When TaRhCoPt [Pmmm] (-1% uniaxial strain along [001]) is calculated with PBEsol+SOC, the N(E) within ~0.2 eV of EF is 0.539 states/eV per atom, the highest spin moment of any atom is 0.649 μB and the magnitude of the largest atomic orbital magnetic moment is 0.018 μB.
We ran DFT (r2SCAN) on cubic SrVF6 [Fm-3m, no. 225] and found that its N(E) within ~0.2 eV of EF is 1.000 states/eV per atom, its electron spin polarization in an energy window around EF is 100 % and its highest spin moment of any atom is 1.000 μB.
We ran GFN1-xTB (tight binding) on rhombohedral ordered Si2.5Ge1.5C [R3m, no. 160] (+4.5% shear strain between [11-20] and [1-100]) and found that its N(E) within ~0.2 eV of EF is 0.110 states/eV per atom.
We ran optB86b-vdW on tetragonal Hf3FeRh2 [P4/mmm, no. 123] and found that its N(E) within ~0.2 eV of EF is 0.758 states/eV per atom, its electron spin polarization in an energy window around EF is 14.79 % and its highest spin moment of any atom is 0.503 μB.